First-principles data

Formula  System  Theory  Remark  Relative energy with respect to the wurtzite film [meV per formula unit]
(Zn, Ti) co-doped layered hexagonal AlN with 8.33% Zn and 8.33% Ti on the cation sites, layers held flat  Al40Zn4Ti4N48 SQS supercell, one configuration, coherent with wurtzite (0001) at +1% biaxial strain  DFT-PBEsol  not checked against measurements  251.2
GaN with 33.3% cation-site Lu doping in the layered-hexagonal (h-BN-type) phase, layers held planar  Ga32Lu16N48 SQS supercell, one configuration, coherent with wurtzite (0001) at -1% biaxial strain  DFT-PBEsol  not checked against measurements  375.4
layered hexagonal AlN with Zr donors on 6.25% of the cation sublattice and compensating metal-site vacancies on 2.08% of it, flat layers imposed  Al44Zr3N48 SQS supercell, one configuration, coherent with wurtzite (0001) at -2% biaxial strain  DFT (LDA)  not checked against measurements  442.4
layered hexagonal (held flat) AlN with Mg on 16.7% of the cation sites and Si on 16.7% of the cation sites  clamped to the wurtzite phase's (0001) plane at -3% biaxial strain, one quasi-random Al32Mg8Si8N48 cell  DFT-r2SCAN  not checked against measurements  638.8
layered hexagonal (held flat) Al0.75Sc0.25N with Hf on 6.25% of the cation sites and compensating vacancies on 2.08% of the cation sites  clamped to the wurtzite phase's (0001) plane at -3% biaxial strain, one quasi-random Al32Sc12Hf3N48 cell  DFT-r2SCAN  not checked against measurements  393.7
(Mg, Zr) co-doped layered hexagonal AlN with 8.33% Mg and 8.33% Zr on the cation sites, layers held flat  Al40Mg4Zr4N48 SQS supercell, one configuration, coherent with wurtzite (0001) at -1% biaxial strain  r²SCAN+rVV10  not checked against measurements  395.3
(Ca, Hf) co-doped layered hexagonal AlN with 8.33% Ca and 8.33% Hf on the cation sites, layers held flat  Al40Ca4Hf4N48 SQS supercell, one configuration, coherent with wurtzite (0001) at +3% biaxial strain  DFT-PBEsol  not checked against measurements  143.1
layered hexagonal AlN with Hf donors on 6.25% of the cation sublattice and compensating metal-site vacancies on 2.08% of it, flat layers imposed  Al44Hf3N48 SQS supercell, one configuration, coherent with wurtzite (0001) at -3% biaxial strain  HSE06 on r²SCAN+rVV10 geometries  not checked against measurements  575.2
(Ca, Ti) co-doped layered hexagonal AlN with 8.33% Ca and 8.33% Ti on the cation sites, layers held flat  Al40Ca4Ti4N48 SQS supercell, one configuration, coherent with wurtzite (0001) at -1% biaxial strain  DFT (LDA)  not checked against measurements  401.1
ZnO with 25% cation-site Be doping in the layered-hexagonal (h-BN-type) phase, layers held planar  Zn36Be12O48 SQS supercell, one configuration, coherent with wurtzite (0001) at +1% biaxial strain  DFT-r2SCAN  not checked against measurements  198.4
Al0.67Sc0.33N with 16.7% cation-site Y doping in the layered-hexagonal (h-BN-type) phase, layers held planar  Al24Sc16Y8N48 SQS supercell, one configuration, coherent with wurtzite (0001) at +3% biaxial strain  DFT-r2SCAN  not checked against measurements  75.6
(Zn, Ti) co-doped layered hexagonal GaN with 16.7% Zn and 16.7% Ti on the cation sites, layers held flat  Ga32Zn8Ti8N48 SQS supercell, one configuration, coherent with wurtzite (0001) at +2% biaxial strain  HSE06 on r²SCAN+rVV10 geometries  not checked against measurements  325.2